Q: What does HSE06 ΔSCF on r2SCAN+rVV10 geometries give for an F atom (bonded to C; one of 7 alike) of intact adsorbed octafluorocyclobutane on bare α-Al2O3(0001) (coverage 0.73 per nm²) (remark: not checked against measurements; less sure, as electrons probably drifted into a level that the hole pulls down)?
A: The F 1s binding energy minus that of F bonded to C in gaseous C4F8 is -0.04 eV.

Task: estimate the PBEsol ΔSCF on r2SCAN+rVV10 geometries result for an F atom (bonded to Mo) of intact adsorbed MoF6 on bare Ru(0001) surface (coverage 0.99 per nm²) (remark: not checked against measurements; at best metastable, as a reacted form is lower).
Answer: ΔBE(F 1s) vs. F bonded to Mo in MoF6(g) (adsorbate-free surface work function Φ added) -4.94 eV

Task: estimate the RPBE ΔSCF on r2SCAN+rVV10 geometries result for an F atom (bonded to C; one of 3 alike) of intact adsorbed hexafluorobutadiene on bare Mo(110) surface (coverage 0.89 per nm²) (remark: not checked against measurements; at best metastable, as a reacted form is lower).
Answer: F 1s core-electron binding energy (CEBE) shift vs. isolated C4F6 (F attached to C, 1.31 Å from the adjacent heavy atom), with the work function of the surface without adsorbate added -4.13 eV

Task: estimate the HSE06 ΔSCF on r2SCAN geometries result for a pair made of fluorine substituting for oxygen and fluorine in an interstitial position (F_{O}–F_{i}) in quartz (silicon(IV) oxide) (space group P3221) (charge 0, atom: F with 1 Si at 1.59 Å, part of the defect, the lower in binding energy of 2 such) (remark: such values missed their lab check, which had only other elements).
Answer: F 1s core-level binding energy shift relative to substitutional F on the O site in charge state +1 -4.13 eV

Q: What does r2SCAN ΔSCF on r2SCAN+rVV10 geometries give for an F atom (bonded to Hf; F-Hf 1.88 Å; one of 3 alike) of intact adsorbed HfF4 on Cl/Si(100)-(2×1) (1 ML, one Cl per dimer atom) (coverage 0.85 per nm²) (remark: not checked against measurements; at best metastable, as a reacted form is lower)?
A: The F 1s binding energy minus that of F bonded to Hf in gaseous HfF4 is -2.15 eV, the initial-state F 1s chemical shift referenced to Hf-bonded F in the free HfF4 molecule is -0.61 eV and the final-state relaxation contribution to the F 1s chemical shift from fluorine bonded to hafnium in the free HfF4 molecule is -1.54 eV.

Task: estimate the HSE06 ΔSCF on r2SCAN+rVV10 geometries result for an F atom (bonded to Zr of the surface; accepting an H bond from O; one of 2 alike) of reacted F2 (split into 2 × F (on Zr)) on hydroxylated monoclinic ZrO2 (-111) facet with 4.5 μ-OH groups per nm² (coverage 0.75 per nm²) (remark: not checked against measurements; other products may be lower).
Answer: F 1s binding energy shift relative to F bonded to F in gas-phase F2 -8.33 eV

Task: estimate the HSE06 ΔSCF on r2SCAN+rVV10 geometries result for an F atom (bonded to C; F-C 1.31 Å) of intact adsorbed hexafluorobutadiene on monoclinic HfO2(-111) hydroxylated to 2.3 bridged and 2.3 terminal OH groups/nm² (coverage 0.76 per nm²) (remark: not checked against measurements; a bond of the surface opens).
Answer: F 1s core-level shift relative to F bonded to C in gas-phase C4F6 (heavy-atom neighbor at 1.31 Å) -1.49 eV

Q: What does HSE06 ΔSCF on r2SCAN+rVV10 geometries give for an F atom (bonded to C; F-C 1.35 Å; one of 5 alike) of intact adsorbed hexafluorobutadiene on bare amorphous InGaZnO4 (coverage 0.86 per nm²) (remark: not checked against measurements; one small patch, and a learned potential made the glass; a bond of the surface opens)?
A: The F 1s core-level shift relative to F bonded to C in gas-phase C4F6 (heavy-atom neighbor at 1.31 Å) is -2.30 eV.